## YMoB4 in Pbam
HSE06 results
κL along a at 300 K (HSE06, BTE): 48.73 W/mK
lattice thermal conductivity along the b axis at 300 K from the Boltzmann transport equation with HSE06: 44.70 W/mK
κL,c (300 K, BTE, HSE06): 54.41 W/mK
phonon mean-free-path at a normalised accumulated thermal conductivity of 0.5 at 300 K (Peierls–Boltzmann equation, HSE06): 227.4 nm
HSE06-BTE average κ_lat at 300 K with no isotope scattering: 53.46 W/mK
relative contribution of four-phonon processes to the scattering of heat-carrying modes at 300 K, from the Boltzmann transport equation with HSE06: 1.7 %